## an O vacancy near the interface of amorphous SiO2 on monolayer MoS2, 2.5 Å into the amorphous SiO2 from interface 1, total charge 0, reaction: Si-Si + H2O → Si-OH + H-Si
HSE06+D3(BJ) results
remark: one path at one site in one model; not checked against measurements
apparent reaction barrier measured from the isolated neutral site and gaseous H₂O: 0.51 eV
energy change from the isolated neutral site and gaseous H₂O to the final state: -2.80 eV

## ordinary Hf–O bond in the vicinity of the interface of amorphous HfO₂ on amorphous InGa₃Zn₂O₈, 3.0 Å into the amorphous HfO2 from interface 1, total charge 0, reaction: Hf-O + H2O → Hf-OH + H-O
HISS results
remark: one path at one site in one model; a route with other bond changes is lower; an end point may not be fully relaxed; may include a change elsewhere in the stack; not checked against measurements
apparent reaction barrier measured from the isolated neutral site and gaseous H₂O: 1.09 eV

## regular In–O bond near the a-SiO₂/a-InGaZnO₄ interface (model 2), 0.4 Å into the amorphous SiO2 from interface 1, total charge 0, reaction: In-O + H2O → In-OH + H-O
HSE results
remark: one path at one site in one model; the bonds that change differ from those named; an end point may not be fully relaxed; may include a change elsewhere in the stack; not checked against measurements
apparent reaction barrier measured from the isolated neutral site and gaseous H₂O: 2.08 eV
energy change from the isolated neutral site and gaseous H₂O to the final state: 1.89 eV

## regular Si-N bond near the interface of Si3N4 on Si(001), 0.5 Å into the Si from interface 1, total charge 0, reaction: Si-N + H2O → Si-OH + H-N
RPBE results
remark: one path at one site in one model; not checked against measurements
apparent reaction barrier measured from the isolated neutral site and gaseous H₂O: 1.43 eV
energy change from the isolated neutral site and gaseous H₂O to the final state: 0.92 eV

## a regular Zn-O bond near the interface of amorphous Al2O3 on amorphous InGa3Zn2O8, 0.5 Å into the amorphous InGa3Zn2O8 from interface 2, total charge 0, reaction: among the atoms of Zn-O + H2O, a step that breaks O-Al, Al-O and O-H and forms In-O, O-Al and O-H
r2SCAN+rVV10 results
remark: one path at one site in one model; a more direct path may be much lower; not checked against measurements
apparent reaction barrier measured from the isolated neutral site and gaseous H₂O: 0.29 eV

## an O vacancy near the interface of Si4O5N2 on Si(001), 4.7 Å into the amorphous Si4O5N2 from interface 1, total charge 0, reaction: among the atoms of Si-Si + H2O, a step that breaks O-H and forms Si-H
RPBE results
remark: one path at one site in one model; a more direct path may be much lower; may include a change elsewhere in the stack; not checked against measurements
apparent reaction barrier measured from the isolated neutral site and gaseous H₂O: 0.89 eV

## regular arsenic-arsenic bond near the interface of Al₂O₃ with the arsenic-terminated (001) face of In₀.₅Ga₀.₅As, 1.2 Å into the In0.5Ga0.5As from interface 2, the lower As-terminated (001) face of In0.5Ga0.5As against Al2O3, total charge 0, reaction: As-As + H2O → As-OH + H-As
r²SCAN results
remark: one path at one site in one model; an end point may not be fully relaxed; a doubtful saddle; no saddle lies above both ends; more than one step, with one saddle converged; not checked against measurements
apparent reaction barrier measured from the isolated neutral site and gaseous H₂O: 0.37 eV

## a regular Zn-O bond near the interface of amorphous HfO2 on amorphous InGaZn4O7, 0.2 Å into the amorphous HfO2 from interface 1, total charge 0, reaction: among the atoms of Zn-O + H2O, a step that breaks O-Hf and O-H and forms Ga-O, Zn-O, Zn-O, O-Hf and O-H
RPBE results
remark: one path at one site in one model; a more direct path may be much lower; not checked against measurements
apparent reaction barrier measured from the isolated neutral site and gaseous H₂O: 1.32 eV

## regular Al-O bond near the interface of Al2O3 on GaN(0001), 1.6 Å into the amorphous Al2O3 from interface 1, the Ga face, (0001), of GaN against Al2O3, total charge 0, reaction: Al-O + H2O → Al-OH + H-O
HISS results
remark: one path at one site in one model; the bonds that change differ from those named; more than one step, with one saddle converged; not checked against measurements
apparent reaction barrier measured from the isolated neutral site and gaseous H₂O: 1.29 eV

## a regular Si-N bond near the interface of Si3N4 on the polar faces of GaN, 1.1 Å into the amorphous Si3N4 from interface 2, the N face, (000-1), of GaN against Si3N4, total charge 0, reaction: Si-N + H2O → Si-OH + H-N
HSE results
remark: one path at one site in one model; the bonds that change differ from those named; an end point may not be fully relaxed; may include a change elsewhere in the stack; a higher saddle may be missing; more than one step, with one saddle converged; not checked against measurements
apparent reaction barrier measured from the isolated neutral site and gaseous H₂O: 1.64 eV

## a regular Al-Sn bond near the interface of amorphous Al2O3 on SnO(001), 0.7 Å into the SnO from interface 1, total charge 0, reaction: Al-Sn + H2O → Al-OH + H-Sn
RPBE results
remark: one path at one site in one model; an end point may not be fully relaxed; not checked against measurements
apparent reaction barrier measured from the isolated neutral site and gaseous H₂O: 2.86 eV
energy change from the isolated neutral site and gaseous H₂O to the final state: 1.22 eV

## regular Si-O bond near the interface of SiO2 on Si(001), 0.7 Å into the amorphous SiO2 from interface 1, total charge 0, reaction: among the atoms of Si-O + H2O, a step that breaks O-H and forms Si-O and O-H
HSE results
remark: one path at one site in one model; a more direct path may be much lower; not checked against measurements
apparent reaction barrier measured from the isolated neutral site and gaseous H₂O: 1.52 eV